Simulation summary

r2SCAN molecular dynamics predicts that the recoil ejection of AlCl from the surface of initially bare Al(111), then modified (added Cl: 3.6 per nm²) (kick along the outward normal to the group fragment of 1 Al and 1 Cl as a whole with ligands that it shared with its neighbours, which has 8 Al-Al and 1 Cl-Al bonds to the surface and whose Al lies 3.55 Å below the highest atom, 0.83 nm² cell at 0 K, one trajectory after a recoil of 4.001 eV) has a force pulling the fragment of 1 Al and 1 Cl back (at 15.56 fs) of 1.08 eV/Å, a force pulling the fragment of 1 Al and 1 Cl back (at 31.5 fs) of 1.51 eV/Å, a force pulling the fragment of 1 Al and 1 Cl back (at 47.99 fs) of 1.52 eV/Å, a force pulling the fragment of 1 Al and 1 Cl back (at 69.96 fs) of 1.11 eV/Å, a force pulling the fragment of 1 Al and 1 Cl back (at 93.29 fs) of 0.85 eV/Å and a force pulling the fragment of 1 Al and 1 Cl back (at 124.46 fs) of 0.51 eV/Å.